Calculated properties

r2SCAN meta-GGA run on trigonal PtTi4Te8 [No. 156] finished: magnetic moment = 0.00 Bohr magnetons per atom
r2SCAN meta-GGA run on hexagonal CsPaO3 [No. 194] finished: magnetic moment = 0.00 Bohr magnetons per atom
r²SCAN+U run on LaMn2AuTe2O12 [P-1] finished: magnetic moment = 0.00 Bohr magnetons per atom
r2SCAN meta-GGA run on monoclinic TiNb2MoC4 [No. 11] finished: magnetic moment = 0.00 Bohr magnetons per atom
r2SCAN meta-GGA run on orthorhombic Cs3VS4 [No. 62] finished: magnetic moment = 0.00 Bohr magnetons per atom
r2SCAN meta-GGA run on fcc Fe [Fm-3m] finished: magnetic moment = 2.82 Bohr magnetons per atom [experiment: Fe (fcc, Fm-3m): saturation moment per atom 2.5 μB (film, metastable fcc, epitaxial, high-spin, lattice constant 3.65 A)]
r²SCAN+rVV10 run on orthorhombic LiP3 [No. 63] finished: magnetic moment = 0.00 Bohr magnetons per atom
r2SCAN meta-GGA run on tetragonal Ba2LuGaSnO3 [No. 129] finished: magnetic moment = 0.00 Bohr magnetons per atom
r²SCAN+rVV10 run on rhombohedral LiNiCuZnSb2 [No. 160] finished: magnetic moment = 0.00 Bohr magnetons per atom
r2SCAN meta-GGA run on Ge2SeS2 [P21/c] finished: magnetic moment = 0.00 Bohr magnetons per atom
r2SCAN meta-GGA run on rhombohedral AgTeO3 [No. 148] finished: magnetic moment = 0.00 Bohr magnetons per atom
r²SCAN+rVV10 run on monoclinic MgZn5Ga3Sb3N12 [No. 7] finished: magnetic moment = 0.00 Bohr magnetons per atom
r²SCAN+rVV10 run on trigonal KLa3NiPtTe3 [No. 164] finished: magnetic moment = 0.00 Bohr magnetons per atom
r2SCAN meta-GGA run on trigonal Zr5N6 [No. 164] finished: magnetic moment = 0.00 Bohr magnetons per atom
r2SCAN meta-GGA run on cubic Ag2W2O7 [No. 227] finished: magnetic moment = 0.00 Bohr magnetons per atom
r2SCAN meta-GGA run on tetragonal LaScSb [No. 139] finished: magnetic moment = 0.60 Bohr magnetons per atom
r²SCAN+rVV10 run on triclinic Bi3B4Br5 [No. 1] finished: magnetic moment = 0.00 Bohr magnetons per atom
r2SCAN meta-GGA run on orthorhombic YTaN2 [No. 62] finished: magnetic moment = 0.00 Bohr magnetons per atom
DFT (PBEsol) run on trigonal BiSe2 [No. 164] finished: magnetic moment = 0.00 Bohr magnetons per atom
DFT (PBEsol) run on rhombohedral Zr2VAl3 [No. 166] finished: magnetic moment = 0.00 Bohr magnetons per atom
r2SCAN meta-GGA run on monoclinic Gd2W4O15 [No. 14] (remark: the magnetic order is undecided) finished: magnetic moment = 0.00 Bohr magnetons per atom
OFR2 run on tetragonal Ti33N40 [No. 83] finished: magnetic moment = 0.00 Bohr magnetons per atom
r2SCAN meta-GGA run on BaAsO3 [P21/c] finished: magnetic moment = 0.00 Bohr magnetons per atom
r2SCAN meta-GGA run on Ti2InN [P-3m1] (remark: the magnetic order is undecided) finished: magnetic moment = 0.00 Bohr magnetons per atom